Simulation summary

## CsLuZnF6 [P312], on the lattice of CsScZnF6
DD-r²SCANH results
calculated band gap: 11.2 eV

## C12H12N2Po2 [P-1, No. 2]
DSH results
calculated smallest direct gap: 2.487 eV

## V6N [P-31m, No. 162]
PBEsol+DMFT results
largest lasting moment of a d shell in the paramagnet: 0.290 μB
largest instantaneous moment of a d shell: 1.904 μB
mass enhancement of the quasiparticles: 1.371

## LaMnSbO6 [P312, No. 149], biaxially strained by +2% in the (0001) plane
DFT-PBEsol results
lattice constant a: 5.225 Å
lattice constant c: 5.066 Å
density: 5.706 g/cm³
mean distance to the nearest neighbour: 1.985 Å
shortest distance from Mn to its first shell of neighbours: 1.916 Å
longest distance from Mn to its first shell of neighbours: 1.916 Å

## Mg2Zn2S3Se [R3m, No. 160]
DFT (r2SCAN) results
volume: 22 Å³ per atom

## Pb4Hg2Se5Te [P-3m1, No. 164]
hybrid DFT (HSE06) results
volume: 28 Å³ per atom

## HfZr2Mn3 [P-3m1, No. 164], ferromagnetic
DFT (r2SCAN) results
magnetic moment: 1.3 μB per atom

## CuNbO3 [P21/c, No. 14], biaxially strained by +0.8% in the (100) plane
MACE-MPA-0 (machine-learned potential) results
energy relative to the unstrained cell: 0.764 meV/atom
mean in-plane stress, positive in tension: 1.301 GPa

## hexagonal FeGe [P6/mmm, No. 191], +1.5% [0001] uniaxial strain
r²SCAN-L results
density of states within about 0.2 eV of the Fermi level: 0.805 states/eV per atom
spin polarisation near the Fermi level: -1.90 %
largest spin moment on one atom: 1.948 μB
observed: unstrained FeGe (hexagonal, P6/mmm): ordered moment 1.7 μB (for Fe, neutron diffraction)

## LuCu6Se8 [Fm-3m, No. 225]
SCAN results
density of states within about 0.4 eV of the Fermi level: 0.324 states/eV per atom

## AgMnZnAsTe4 [I-4, No. 82]
DFT-PBEsol results
remark: doubtful
electron effective mass: 2.89 electron masses

## ordered PbS0.25Te0.75 [R-3m, No. 166], ordered R3m structure with 12% unlike-atom pairs
PET-OMat-S (machine-learned potential) results
volume: 33 Å³ per atom

## CuInC4N4 [P-43m, No. 215]
DFT-PBEsol results
remark: doubtful
hole mass (harmonic mean over directions): 5.533 m_e

## CoNi4Cu2 [C2/m, No. 12]
DFT (r2SCAN) results
lattice constant a: 10.70 Å
lattice constant b: 2.483 Å
lattice constant c: 6.104 Å
density: 9.246 g/cm³
mean distance to the nearest neighbour: 2.457 Å
β of the conventional cell: 111.3 °

## WO3 [Pbcn, No. 60], at 12 GPa
DFT (r2SCAN) results
calculated smallest direct gap: 2.100 eV
observed: WO3 (P21/c) at ambient pressure: smallest direct gap 3.5 eV (direct optical gap, photoelectrochemical)

## ZnCN2 [P63/mmc, No. 194]
hybrid DFT (HSE06) results
elastic constant C33: 406.1 GPa
elastic constant C44: 10.17 GPa
Poisson's ratio (Hill average): 0.378